At the DFT-r2SCAN level, beryllium substituting for silicon (Be$_{Si}$) in zircon-type ZrSiO$_4$ (remark: this charge state isn't settled) shows a Q$_{Bader}$(Be), q = +1 of 1.75 e.
At the DFT-r2SCAN level, beryllium substituting for zinc (Be$_{Zn}$) in MgZn$_7$Se$_8$ in F$\bar{4}$3m, #216 (ordered alloy, 24g Wyckoff site, 4-fold Se coordination, average bond length 2.46 Å) shows a Q$_{Bader}$(Be), q = 0 of 1.64 e.
At the DFT-r2SCAN level, beryllium substituting for germanium (Be$_{Ge}$) in quartz-type GeO$_2$ shows a Q$_{Bader}$(Be), q = +3 of 1.77 e, a Q$_{Bader}$(Be), q = +2 of 1.76 e and a Q$_{Bader}$(Be), q = -2 of 1.77 e.